Calculated properties

| crystal | space group | theory | calculated band gap [eV] |
|---|---|---|---|
| rhombohedral ordered In0.5Ga0.5Sb0.5As0.5 | R3m | WC | 0.00 |
| rhombohedral Ga4Br7 | R-3m | HSE06@PBE | 2.87 |